r2SCAN meta-GGA run on interstitial N at the coincidence interface of tetragonal MoSi2(110) with N-terminated TiN(111), one impurity atom per 0.71 nm², near-coincidence match of 4:9 surface cells, in-plane rotation 0.1°, misfit accommodated by straining TiN 0.9% and 0.6% (remark: this method missed its lab check; an idealized interface, with no sites tried inside the TiN; the fracture surfaces are metastable) finished: Rice-Wang change in work of separation per solute atom, solute on the TiN fracture surface (negative if embrittling) = 0.98 eV, change in Griffith work of interfacial separation due to the solute, per unit area, solute on the TiN free surface after cleavage = 0.22 J/m²
HSE06 on r2SCAN geometries run on amorphous In-Ga oxide (In:Ga = 3:1), O atom (bonded to 1 In and 2 Ga at 1.81 to 2.24 Å), defect-free, quenched sample 2 (remark: such values missed their lab check; a learned potential made the glass) finished: oxygen-17 quadrupolar coupling C_Q = 5.86 MHz
GGA-PBEsol run on perovskite CaTiO3, (001) film at -1% biaxial strain, space group Pm (remark: not checked against measurements) finished: total-energy difference (strained minus stress-free cell) = 10.9 meV per formula unit, ½(σ11 + σ22) in the film plane (positive when tensile) = -3.3 GPa
ωB97X-D3(BJ) run on gaseous Cu(dmap)⁻, doublet, anion of: (1-dimethylamino-2-propoxo)copper finished: interatomic distance d(Cu-O) = 1.951 angstrom, interatomic distance d(Cu-N) = 2.448 angstrom, angle N-Cu-O = 80 °
r2SCAN ΔSCF on r2SCAN+rVV10 geometries run on clean Mo(110), F atom (in C4F4; bonded to C, and to Mo of the surface; one of 2 alike) of reacted hexafluorobutadiene (split into C4F4 (on Mo) and 2 × F (on Mo)), at a coverage of 0.89/nm² (remark: its lab check passed, but had no case like this; other products may be lower) finished: BE(F 1s) relative to the Fermi edge with single-line experimental calibration = 685.24 eV
HSE06 ΔSCF run on a-La2O3/a-HfO2 stack, O atom (bonded to 3 Hf at 2.04 to 2.10 Å; 5.9 Å into the amorphous HfO2 from the interface) in a stack (remark: atoms' shifts narrowly missed their lab check; one small model of the interface; includes this model's interface dipole) finished: ΔEB(O 1s) referenced to the average line position inside the a-La2O3 layer = 1.46 eV
r2SCAN+rVV10 run on (100)-oriented Si0.5Ge0.5 with every surface dimer passivated as Si–OH and Ge–H, on alternate sides of the dimer row, etch step (*Ge)2(*GeH)Si(OH) + HCl(g) → (*Ge)2(*GeH)SiCl + H2O(g) (HCl replacing OH), Si site with initial bond lengths Si-O 1.66 Å and Si-Ge 2.39, 2.39, 2.46 Å, breaking the 1.66 Å bond, 1.22 nm² cell (remark: one random arrangement of the alloy) finished: μ⊥(TS) − μ⊥(initial surface) per cell, positive toward the vacuum = -0.11 e Å, Hirshfeld partial charge on the reacting silicon in the transition state = 0.16 e, Hirshfeld partial charge on the reacting oxygen in the transition state = -0.14 e, Hirshfeld partial charge on the reacting chlorine in the transition state = -0.23 e, Hirshfeld partial charge on the reacting hydrogen in the transition state = 0.15 e, change in supercell dipole along the outward surface normal, from the pre-reaction surface to the post-reaction surface free of gaseous products = -0.12 e Å
r2SCAN meta-GGA run on a-InGaZnO (In:Ga:Zn = 2:1:1), O atom (bonded to 3 In; 3.98 Å from the defect) at interstitial H (charge +1; as a hydroxyl; nearest metals In at 2.6 Å, Ga at 2.6 Å, In at 2.7 Å, Ga at 2.8 Å and In at 2.8 Å) (remark: not checked against measurements; a learned potential made the glass; without the cell's charged background, about 0.2 eV higher per unit of positive charge; with the core hole its sign may differ) finished: initial-state oxygen 1s core-electron binding energy minus its mean value in the film without defects = -0.26 eV, initial-state contribution to the O 1s binding energy shift, referenced to the same atom with no defect present = 0.12 eV
r2SCAN meta-GGA run on amorphous InGaZnO4 (cooled at 270 K/ps), O atom (bonded to 3 In and 1 Zn; 2.56 Å from the defect) at an O vacancy holding one H (charge -1; as H on metal; the missing O was bonded to 2 In and 1 Ga; nearest metals Zn at 1.5 Å, In at 1.9 Å, Zn at 2.1 Å, Zn at 2.6 Å and Ga at 3.0 Å) (remark: such values missed their lab check; a learned potential made the glass; metals trap two of the electrons, and in HSE06 such forms are almost never as stable as charge +1; includes a lasting rearrangement of the glass) finished: oxygen-17 quadrupolar coupling C_Q = 1.45 MHz, ηQ = 0.48
CCSD(T)//ωB97X-D3(BJ) run on gaseous WCl2Br, name: bromodichlorotungsten (remark: not checked against measurements; a ground state's spin is unsure) finished: ionization energy (adiabatic) = 8.15 eV
r2SCAN+rVV10 run on SiH2Cl2 on fluorinated cubic bixbyite In2O3(111) with F_br at 3.4 nm⁻², intact molecule, surface coverage 0.56 nm^-2 (remark: partly dissociated, with a bond stretched by over 18%; at best metastable, as a reacted form is lower in r2SCAN+rVV10; a bond of the surface opens) finished: Q_Bader(adsorbate), net = 0.21 e, adsorption-induced vacuum level shift = -0.07 eV
RPBE//r2SCAN+rVV10 run on otherwise H-covered Si(001)-2×1, reaction SnH2* → Sn* + H2(g) (elimination from an adsorbed fragment; the group's H leaves with one of its own H atoms) bridging neighbouring atoms of two dimers in one row (Si and Si), 2.36 nm² cell (remark: not checked against measurements) finished: energy barrier = 1.52 eV, activation barrier for the reverse reaction, starting from the adsorbed products = 1.16 eV
RPBE//PBE0-D3(BJ) run on gas-phase reaction cyclo[C(CH3)CH2CH2CHCHCH] → cyclo[C(CH2)CH2CHCHCHCH] + H2 (remark: not checked against measurements) finished: reaction enthalpy at 298 K = 92.8 kJ/mol
PBEsol + Landauer transport run on Σ85 (760)[001] symmetric tilt grain boundary in fcc Al (remark: the same calculation in r2SCAN missed its lab check) finished: AR = 0.201 fΩ m², ⟨R⟩, average electron reflection probability = 22.6 %, Landauer–Büttiker conductance per unit area = 1.124 ×10¹⁵ S/m²
r2SCAN-D4/SMD//B3LYP-D4 with no outer waters run on the aqueous conversion of [Ge(C6H4O7)(OH)2(H2O)]²⁻ (octahedral, singlet, ligand bound by 1 alcohol O and 2 carboxyl O) to [Ge(C6H5O7)(OH)3]²⁻ (octahedral, singlet, ligand bound by 1 alcohol O and 2 carboxyl O, protonated at carboxyl O), balanced by liquid water; ligand, in any protonation state: citrate (remark: not checked against measurements) finished: ΔG° at 25 °C = -13.9 kJ/mol
r2SCAN meta-GGA run on a-InGaZnO (In:Ga:Zn = 5:1:3), O atom (bonded to 3 In and 1 Zn; 3.25 Å from the defect) at an O vacancy holding one H (charge +1; as H on metal; the missing O was bonded to 3 In and 1 Zn; nearest metals In at 1.9 Å, In at 2.5 Å, In at 2.5 Å, Zn at 2.6 Å and In at 3.3 Å) (remark: not checked against measurements; a learned potential made the glass; includes a lasting rearrangement of the glass; without the cell's charged background, about 0.2 eV higher per unit of positive charge; with the core hole its sign may differ) finished: initial-state oxygen 1s core-electron binding energy minus its mean value in the film without defects = 0.22 eV, initial-state contribution to the O 1s binding energy shift, referenced to the same atom with no defect present = -0.04 eV
PBE0-D3(BJ) on r2SCAN+rVV10 geometries run on Na2Si2O5 glass, reaction Na-O + H2O → Na-OH + H-O of one molecule with one Na-O bond, one site picked for a low TS, d(Na–O) = 2.48 Å, CN(attacked Na) = 4 O, CN(leaving O) = 1 Si + 3 Na, angles to the bond at O = 96°, 120°, 121° (remark: a learned potential made the glass) finished: calculated Γ-point band gap of the cell before the molecule is introduced = 5.85 eV, calculated Γ-point band gap of the supercell in the pre-reaction complex = 6.12 eV, calculated Eg(Γ) of the product cell = 6.05 eV
r2SCAN meta-GGA run on a-In-Ga-O (cation ratio In:Ga = 2:1), In atom (bonded to 5 O; to 6 O without the defect; 2.71 Å from the defect) at an O vacancy (charge +2; the missing O was bonded to 3 In and 1 Ga; nearest metals In at 2.1 Å, Ga at 2.1 Å, In at 2.4 Å, In at 2.7 Å and Ga at 3.1 Å) (remark: such values missed their lab check, which had only other elements; a learned potential made the glass) finished: ¹¹⁵In quadrupole coupling C_Q (eQV_zz/h) = 250 MHz, ηQ = 0.62
r2SCAN meta-GGA run on Al3Li (space group Pm-3m), interstitial Li (remark: a host atom left its site as it relaxed) finished: defect relaxation volume (216-site supercell) = 16.5 Å^3, separation between the defect atom and its nearest Li neighbour = 1.97 angstrom, Q_Bader(Li), defect atom = 0.79 e
rev-vdW-DF2 on r2SCAN+rVV10 geometries run on one H2O molecule on free-standing monolayer h-BN with a ten-atom hole (two fused rings) whose 8 rim atoms each carry one H, the relaxed defect's two sides differ, and one is called the upper (remark: r2SCAN+rVV10 missed its lab check on the few such cases measured; the molecule can also react with the sheet; partly strain, at r2SCAN+rVV10's lattice constant; only a gas that has settled in a well meets a barrier) finished: permeation transition-state energy relative to the gas phase = -0.239 eV
HSE06 on r2SCAN geometries run on amorphous In-Ga-Zn oxide (In:Ga:Zn = 3:1:2), O atom (bonded to 3 In and 1 Zn; 3.75 Å from the defect) at interstitial H (charge +1; as a hydroxyl; nearest metals In at 2.6 Å, In at 2.6 Å, In at 2.7 Å, In at 3.1 Å and In at 3.3 Å) (remark: such values missed their lab check; a learned potential made the glass) finished: oxygen-17 quadrupolar coupling C_Q = -1.64 MHz
r2SCAN+rVV10 run on short-circuited thin-film capacitor of (001)-oriented P4mm PbTiO3 contacted by the SrO planes of two SrRuO3(001) electrodes, 17 cation planes thick, ending in TiO2, cubic perovskite SrRuO3 strained to fit the film, abrupt single-domain model, with Al in place of all the outermost cations at its top interface, polarized toward the top interface, planes counted from the interface that the polarization points away from (remark: not checked against measurements) finished: mean QTAIM charge of the cations in cation plane 13 = 2.30 e, mean QTAIM charge of the cations in cation plane 14 = 1.43 e, mean QTAIM charge of the cations in cation plane 15 = 2.31 e, mean QTAIM charge of the cations in cation plane 16 = 1.39 e, mean QTAIM charge of the cations in cation plane 17 = 2.52 e
rev-vdW-DF2 run on Al(CH3)3 on a clean Ni(100) slab, intact molecule, surface coverage 1.04 nm^-2 (remark: at best metastable, as a reacted form is lower in r2SCAN+rVV10) finished: shortest interfacial Al-Ni bond, adsorbate Al to substrate Ni = 2.33 angstrom
HSE06 ΔSCF run on a-Al2O3/a-InGaZnO4 stack, In atom (bonded to 6 O at 2.08 to 2.42 Å; 3.3 Å from the defect's centre; 4.4 Å into the amorphous InGaZnO4 from the interface) at a Ga vacancy with added 2 H (charge -1; 2.0 Å into the amorphous InGaZnO4 from the interface) in a stack (remark: atoms' shifts narrowly missed their lab check; one small model of the interface; includes a wider rearrangement of the stack; a lower structure may be missing) finished: In 3d binding energy shift with respect to the same atom without the defect = -0.39 eV
harmonic transition-state theory on r2SCAN+rVV10//rev-vdW-DF2 run on reaction cyclo[CH2CH2CH2CHCHCH]* → chd* + H* on Si-terminated tetragonal MoSi2(112), chd: 1,3-cyclohexadiene (remark: the same calculation in rev-vdW-DF2 missed its lab check on barriers; the barrier may be too low, as DFT didn't follow the whole path) finished: 200 °C forward rate constant, log10(k/s⁻¹) = 5.0, 300 °C forward rate constant, log10(k/s⁻¹) = 6.6, 400 °C forward rate constant, log10(k/s⁻¹) = 7.7, common logarithm of the rate constant of the back reaction in s⁻¹ per site, at 300 °C and unit coverages = 2.8
rev-vdW-DF2 run on the reaction CH2C(CH2)CH2O* + O* → CH2C(CH2)CHO* + OH* on Ru(10-11) (remark: not checked against measurements) finished: reaction energy at infinite separation of the adsorbed species = 0.02 eV
r2SCAN meta-GGA run on a-InGaZnO (In:Ga:Zn = 3:1:1), O atom (bonded to 2 In, 1 Ga and 1 Zn; 3.16 Å from the defect) at interstitial H (charge -1; as a hydroxyl; nearest metals Zn at 2.3 Å, Zn at 2.4 Å, Ga at 2.5 Å, Ga at 2.6 Å and In at 2.6 Å) (remark: not checked against measurements; a learned potential made the glass; it may ionize in a larger cell; metals trap two of the electrons, and in HSE06 such forms are almost never as stable as charge +1; without the cell's charged background, about 0.2 eV higher per unit of positive charge; with the core hole its sign may differ) finished: initial-state oxygen 1s core-electron binding energy minus its mean value in the film without defects = 0.29 eV, initial-state contribution to the O 1s binding energy shift, referenced to the same atom with no defect present = 0.02 eV
r2SCAN meta-GGA run on a-InGaZnO (In:Ga:Zn = 1:1:2), O atom (neighbours Zn at 2.03 Å (which has 3 O), In at 2.11 Å (4 O), In at 2.19 Å (6 O), In at 2.25 Å (6 O); 2.56 Å from the defect) at interstitial H (charge -1; as H on metal; nearest metals Zn at 1.7 Å, In at 2.0 Å, Zn at 2.5 Å, Ga at 3.1 Å and Zn at 3.1 Å) (remark: such values missed their lab check; a learned potential made the glass; usually not the lowest form at this charge) finished: oxygen-17 quadrupolar coupling C_Q = 1.69 MHz, ηQ = 0.54
r2SCAN meta-GGA run on aluminum- and titanium-doped Pca2_1 HfO2 with the two dopants on 6.25% and 3.12% of the cation sites respectively and 1.56% of the O sites vacant for charge compensation, stress-free cell, one SQS of composition Hf29Al2TiO63, uniform +P to -P reversal, polar ↔ spacer layers (remark: the same calculation in r2SCAN+rVV10 missed its lab check; real films switch at far lower fields) finished: intrinsic coercive field from the maximum slope of the switching path, forward = 10.2 MV/cm, theoretical intrinsic coercivity from the steepest slope of the polarization-reversal path, backward = 6.9 MV/cm
r2SCAN+rVV10 run on Ge-doped polar orthorhombic ZrO2 (Pca2₁) with Ge on 6.25% of cation sites, (001) film, +2% biaxial strain, Zr30Ge2O64 SQS cell, homogeneous polarization switching with polar and spacer layers interchanged (remark: this method missed its lab check; the path passes a structure below both polar states; real films switch at far lower fields) finished: intrinsic coercive field from the maximum slope of the switching path, forward = 18.9 MV/cm, theoretical intrinsic coercivity from the steepest slope of the polarization-reversal path, backward = 23.6 MV/cm
transition-state theory on r2SCAN+rVV10 run on β-Si3N4(0001) with 6.0 NH2 and 6.0 NH per nm², reaction N-AlMeCl* + NH3 → N-AlCl(NH2)* + CH4 (co-reactant's ligand exchange; following N-H* + AlMe2Cl → N-AlMeCl* + CH4; the grafted Al is bonded to one N and two NH2 of the surface), 1.50 nm² cell (remark: this method missed its lab check on barriers) finished: log10 k (s⁻¹) for barrier crossing from the adsorbed state, 300 °C = 1.2, log10 k (s⁻¹) for barrier crossing from the adsorbed state, 400 °C = 2.9
ωB97M-V//ωB97X-D3(BJ) run on gaseous WF3(NH2)⁻, doublet, anion of: amidotrifluorotungsten finished: E_elec(S = 3/2) − E_elec(S = 1/2) = 0.29 eV